Simulation summary

A Cu dopant on an Al site (3-fold site) in π-phase Al9FeMg3Si5 (1 in 18) was studied in r²SCAN, where its near-Fermi-level density of states (DOS, window half-width ≈ 0.4 eV) equals 0.209 states/eV per atom.
Within PET-OMat-S (machine-learned potential), Au5Mo [Amm2] is found to have a cell volume per atom of 17.5 Å³ per atom.
A Zn dopant on an In site (10-fold site) in In5Ag4 [C2/m] (1 in 15) was studied in HSE (remark: doubtful: it includes the strain energy of another functional's geometry), where its ΔE_sub equals 0.07 eV.
Ag3CuBa2O4 [C2/m] was studied in r²SCAN, where its directional harmonic mean hole mass ⟨1/mh*⟩⁻¹ equals 0.844 m_0 and its mixing enthalpy with respect to I41/amd BaAg2O2 and I41/amd BaCu2O2 equals -3.078 meV/atom.
Within HSE, the Ag5Se (10-10) surface [P-62m] (17.5 Å film) is found to have a near-Fermi-level density of states (DOS, window half-width ≈ 0.2 eV) of 0.213 states/eV per atom.
the CsIBr2 (11-20) surface [R-3m] (6.4 Å film) was studied in rev-vdW-DF2, where its computed minimum direct band gap equals 2.151 eV.
A Pt dopant on a Pd site in AgPd2V [P4/mmm] (1 in 16) was studied in r²SCAN, where its ΔE_sub equals -0.51 eV.
Within rev-vdW-DF2, In3Sr9O2 [P-3m1] is found to have a near-Fermi-level density of states (DOS, window half-width ≈ 0.4 eV) of 0.814 states/eV per atom.
Within HSE, Cu3Gd3Sb4 [I-43d] is found to have a computed widest band gap in the vicinity of the Fermi level of 0.420 eV, a computed E_LUMO − E_HOMO of 0.420 eV and a maximum site-projected spin moment of 7.071 Bohr magnetons.
A Ba dopant on a La site in AlPt4La2Ge3 [P-4m2] (1 in 8) was studied in HISS, where its near-Fermi-level density of states (DOS, window half-width ≈ 0.4 eV) equals 0.396 states/eV per atom.
Within HSE, the neutral Zn self-interstitial in ordered Hg0.2Zn0.8S [I-4] (40-atom cell, from the pure elements) (remark: doubtful: it includes the strain energy of another functional's geometry) is found to have a formation energy E_f of 2.69 eV.
A Pt dopant on a Ni site (next to 4 Ni and 8 Zn) in Zn3Ni4Fe [P4/mmm] (25% Pt) was studied in LDA (VWN), where its near-Fermi-level density of states (DOS, window half-width ≈ 0.4 eV) equals 0.570 states/eV per atom, its DOS spin polarization near EF equals -35.75 %, its cell spin magnetic moment equals 3.432 Bohr magnetons and its maximum site-projected spin moment equals 2.649 Bohr magnetons.
PtS [P42/m] was studied in PET-OMat-S (machine-learned potential), where its E_f equals -0.40 eV/atom. As measured, PtS (cooperite, P42/mmc) has a formation enthalpy of -0.423 eV/atom.
MgCaSrPSb [Cmc21] was studied in v2-sregTM, where its computed band gap Eg equals 1.03 eV.
A neutral Co vacancy (next to 2 Fe and 6 Mn) in Mn5FeCo6 [Cmmm] (36-atom cell) was studied in r²SCAN, where its near-Fermi-level density of states (DOS, window half-width ≈ 0.4 eV) equals 0.837 states/eV per atom, its DOS spin polarization near EF equals 41.59 %, its cell spin magnetic moment equals 74.57 Bohr magnetons and its maximum site-projected spin moment equals 3.250 Bohr magnetons.
Within WC, the (010) surface of BaRuCoO5 [C2/c] (9.3 Å film) (remark: doubtful) is found to have a work function of 3.85 eV.
Within GGA-PBEsol, a Sn dopant on a La site (6-fold site) in Ti3La4O12 [R-3] (1 in 8) is found to have a cell spin magnetic moment of 1 Bohr magnetons and a maximum site-projected spin moment of 0.206 Bohr magnetons.
Within HSE, Lu substituting for Sn in α-Sn [Fd-3m] (1 in 32) (remark: doubtful) is found to have a ΔE_sub of 0.95 eV.
Within r2SCAN+rVV10, a neutral B vacancy in CsBC4N4 [C2/c] (40-atom cell) is found to have a cell spin magnetic moment of 1 Bohr magnetons and a maximum site-projected spin moment of 0.092 Bohr magnetons.
the SnNb (001) surface [Cmcm] (11.1 Å film) was studied in GGA-PBEsol, where its γ_surf equals 2.10 J m⁻².
the AmP (110) surface [Fm-3m] (10.0 Å film) was studied in PBEsol+SOC, where its magnetization M equals 2.83 Bohr magnetons per atom.
Within PBEsol+DMFT, a C dopant on a N site in Mn3N2 [P4/mmm] (1 in 16) is found to have a largest local d moment surviving at long times in the paramagnet of 4.173 Bohr magnetons and a largest instantaneous d-shell moment m_inst of 4.282 Bohr magnetons.
Within HSE, Ru2HfGe [Fm-3m] (remark: doubtful: it includes the strain energy of another functional's geometry) is found to have an E_f of -0.90 eV/atom.
Within HSE, La2Zn2SiGe [C2/m] is found to have a cell volume per atom of 22.9 Å³ per atom.